With HSE06 hybrid DFT, we obtain for the (C(N)–Mg(Al)) defect complex in aluminium nitride (charge -1, spin 1/2, about C3v symmetry, nucleus: Al with 4 N at 1.86 to 1.91 Å, 4.92 Å from the atom with the most spin, mean of 3 alike) (remark: the isotropic part lacks core polarization) an a_iso(²⁷Al) of 1.76 MHz and an axial part b of the aluminum-27 hyperfine interaction (A∥ = A_iso + 2b) of 0.46 MHz.

With PBEsol on HSE06 geometries, we obtain for an Ag(i) center in corundum (aluminum(III) oxide) (charge +2, spin 1/2, about Ci symmetry, nucleus: Al with 6 O at 1.82 to 1.99 Å, 3.71 Å from the atom with the most spin, mean of 2 alike) (remark: the isotropic part lacks core polarization) an a_iso(²⁷Al) of 3.53 MHz and an axial part b of the aluminum-27 hyperfine interaction (A∥ = A_iso + 2b) of 0.98 MHz.